DFT results

## bare CoSi2(111), ending in a Si-Co-Si trilayer, C atom (bonded to 3 H and C; C-C 1.53 Å; one of 2 alike) of intact adsorbed AlEt3, coverage 0.91 per nm²
RPBE ΔSCF on r2SCAN+rVV10 geometries results
remark: its lab check passed, but had no case like this; at best metastable, as a reacted form is lower
core-level C 1s binding energy (from the Fermi level, calibrated to one measured line): 283.99 eV